Task: estimate the RPBE-D3//r2SCAN+rVV10 result for OH adsorbed on dried amorphous SiO2, with strained, exposed Si and 1.4 free OH per nm² (coverage 0.69 per nm², intact) (remark: the same calculation in r2SCAN+rVV10 missed its lab check; one small patch, and a learned potential made the glass; the surface is metastable, as it has a lower form).
Answer: adsorption energy (negative if bound) -1.88 eV

Task: estimate the ωB97M-V//r2SCAN+rVV10 result for the CF2/GaN(10-10) adsorption system with a bare substrate (molecular adsorbate, areal density 1.01 nm⁻²) (remark: not checked against measurements; a bond of the surface opens).
Answer: adsorption energy (negative if bound) -2.42 eV

Task: estimate the r2SCAN+rVV10 result for ZnEt2 adsorbed on Ge(100)-(2×1), with one OH and one H on each dimer, and every OH on the same side of the row (coverage 0.78 per nm², intact) (remark: not checked against measurements; at best metastable, as a reacted form is lower in r2SCAN+rVV10).
Answer: adsorption energy (negative if bound) -0.83 eV

Task: estimate the RPBE-D3//r2SCAN+rVV10 result for H2Se on a Si(100)-(2×1) slab whose dimer atoms each carry one Cl (molecular adsorbate, areal density 0.85 nm⁻²) (remark: not checked against measurements).
Answer: adsorption energy (negative if bound) -0.17 eV

Task: estimate the ωB97M-V//r2SCAN+rVV10 result for Hf(NMe2)4 adsorbed on hydroxylated monoclinic HfO2(001), with 7.6 bridging OH per nm² (molecular adsorbate, areal density 0.95 nm⁻²) (remark: not checked against measurements; at best metastable, as a reacted form is lower in r2SCAN+rVV10).
Answer: adsorption energy (negative if bound) -2.74 eV

Q: What does optB88-vdW//rev-vdW-DF2 give for CH3 adsorbed on Al-terminated θ-CuAl2(001) precovered with 8.2 N per nm² (1.46 nm² cell) (remark: the same calculation in rev-vdW-DF2 missed its lab check on clean surfaces; the surface itself rearranges; the search may have missed a lower arrangement of the layer; may include a further rebuilding of the surface)?
A: The adsorption energy E_ads (negative = bound) is -2.36 eV and the adsorption energy penalty vs. the clean surface (positive = weaker binding) is -0.07 eV.

Q: What does rev-vdW-DF2//r2SCAN+rVV10 give for H2O adsorbate on a bare α-Al2O3(1-102) slab (molecular adsorbate, areal density 0.82 nm⁻²)?
A: The adsorption energy (negative if bound) is -1.49 eV.

Q: What does RPBE//rev-vdW-DF2 give for MoCl5 on Mo(110) with 7.1 preadsorbed CH3 per nm² (lateral cell area: 1.12 nm²) (remark: the same calculation in rev-vdW-DF2 missed its lab check on clean surfaces; the layer rearranges into a higher form than its reference, and a lower one may exist)?
A: The adsorption energy E_ads (negative = bound) is 1.24 eV.

Q: What does ωB97M-V//r2SCAN+rVV10 give for the WCl5/MgO(100) adsorption system with a bare substrate (molecular adsorbate, areal density 0.71 nm⁻²) (remark: not checked against measurements; a bond of the surface opens)?
A: The adsorption energy (negative if bound) is -3.19 eV.

Q: What does RPBE//rev-vdW-DF2 give for CO2 adsorbed on Ru(10-11) (remark: the same calculation in rev-vdW-DF2 missed its lab check)?
A: The adsorption energy E_ads (negative = bound) is 0.15 eV and the E_form (ref. H2O(g), CH4(g), H2(g)) is 2.17 eV.

Task: estimate the rev-vdW-DF2 result for atomic S adsorbed on clean W(110) (at an adsorbate coverage of 0.88 per square nanometre) (remark: the same calculation in r2SCAN+rVV10 missed its lab check).
Answer: adsorption energy (negative if bound) -6.33 eV

Task: estimate the r2SCAN+rVV10 result for SiMe3(NHSiMe3) adsorbed on bare InP(110) (molecular adsorbate, areal density 0.68 nm⁻²) (remark: this method missed its lab check).
Answer: adsorption energy (negative if bound) -1.03 eV

Q: What does ωB97M-V//r2SCAN+rVV10 give for NF3 on 4H-SiC(0001) terminated by one H atom per surface Si atom (molecular adsorbate, areal density 1.02 nm⁻²) (remark: not checked against measurements)?
A: The adsorption energy (negative if bound) is -0.14 eV.

Task: estimate the rev-vdW-DF2//r2SCAN+rVV10 result for SiCl4 adsorbed on bare GaP(110) (coverage 0.80 per nm², intact) (remark: the same calculation in r2SCAN+rVV10 missed its lab check; at best metastable, as a reacted form is lower in r2SCAN+rVV10).
Answer: adsorption energy (negative if bound) -0.44 eV

Q: What does ωB97M-V//r2SCAN+rVV10 give for SiBr4 on Si0.5Ge0.5(100)-(2×1):H, one H on every dimer atom (molecular adsorbate, areal density 0.82 nm⁻²) (remark: not checked against measurements; one random arrangement of the alloy)?
A: The adsorption energy (negative if bound) is -0.51 eV.

Task: estimate the rev-vdW-DF2//r2SCAN+rVV10 result for HNMe2 adsorbed on bare β-Si3N4(0001) (coverage 0.67 per nm², intact) (remark: not checked against measurements; the surface is metastable, as it has a lower form).
Answer: adsorption energy (negative if bound) -2.80 eV

Q: What does rev-vdW-DF2 give for Al(NMe2)3 adsorbed on bare RuAl(110) (molecular adsorbate, areal density 1.00 nm⁻²) (remark: the same calculation in r2SCAN+rVV10 missed its lab check; counts from the monomer, though the vapour can be largely dimers)?
A: The adsorption energy (negative if bound) is -2.94 eV.

Task: estimate the vdW-DF2 result for the CF4/TiN(100) adsorption system with a bare substrate (molecular adsorbate, areal density 0.86 nm⁻²) (remark: the same calculation in r2SCAN+rVV10 missed its lab check; the program warned about an electronic state).
Answer: adsorption energy (negative if bound) -0.22 eV

Q: What does RPA+rSE@PBEsol//r2SCAN+rVV10 give for the SiH4/AlN(10-10) adsorption system with a bare substrate (molecular adsorbate, areal density 1.08 nm⁻²) (remark: not checked against measurements; at best metastable, as a reacted form is lower in r2SCAN+rVV10)?
A: The adsorption energy (negative if bound) is -0.52 eV.

Task: estimate the r2SCAN+rVV10 result for acetic acid adsorbed on bare bixbyite Y2O3(111) (molecular adsorbate, areal density 0.52 nm⁻²) (remark: at best metastable, as a reacted form is lower in r2SCAN+rVV10).
Answer: adsorption energy (negative if bound) -1.61 eV

Task: estimate the optB88-vdW//rev-vdW-DF2 result for Al(CH3)F2 adsorbed on Al-terminated Al3Ti(110) (remark: the same calculation in rev-vdW-DF2 missed its lab check).
Answer: adsorption energy E_ads (negative = bound) -1.87 eV and formation energy referenced to solid Al and gas-phase CH4, HF and H2 -4.21 eV

Task: estimate the r2SCAN+rVV10//rev-vdW-DF2 result for AlCpCl2 adsorbed on Al-terminated γ-TiAl(110) (remark: the same calculation in rev-vdW-DF2 missed its lab check; the slab's lower magnetic state isn't used).
Answer: adsorption energy E_ads (negative = bound) -2.03 eV and formation energy referenced to solid Al and gas-phase CH4, HCl and H2 2.19 eV

Task: estimate the r2SCAN+rVV10//rev-vdW-DF2 result for CH3NC(CH3)NCH2 adsorbed on Co/Si-terminated CoSi(100) precovered with 6.8 SiCl per nm² (1.17 nm² cell) (remark: the same calculation in rev-vdW-DF2 missed its lab check on clean surfaces; the layer rearranges into a higher form than its reference, and a lower one may exist; an adsorbed state may be short-lived; the layer has a lower arrangement that the search missed; the slab's lower magnetic state isn't used).
Answer: adsorption energy E_ads (negative = bound) -2.17 eV and adsorption energy penalty vs. the clean surface (positive = weaker binding) 1.24 eV

Q: What does rev-vdW-DF2 give for the Ni(CO)4 adsorbate on the Ni/Si-terminated NiSi(111) facet (remark: this method missed its lab check; some starts fell apart, so it may be short-lived)?
A: The adsorption energy E_ads (negative = bound) is -1.15 eV and the formation energy referenced to solid Ni and gas-phase CH4, H2O and H2 is 7.01 eV.